orthorhombic Mo2NbTa4 in Cmmm / DFT-r2SCAN / mean bond length at the Mo site for 4-fold coordination: 2.580 Å